Task: estimate the WC result for AgTi5 (P-6m2, no. 187).
Answer: volume 16.7 A^3/atom

Task: estimate the HSE06+D3(BJ) result for AlTe (R-3m, no. 166).
Answer: calculated direct band gap 2.256 eV

Task: estimate the optB88-vdW result for BaSrTiTe2Se2 (P21, no. 4).
Answer: E_f -1.56 eV per atom

Task: estimate the BEEF-vdW result for K2CdSiS4 (I-42m) (remark: without LO-TO splitting).
Answer: ω_max(Γ) 474 cm⁻¹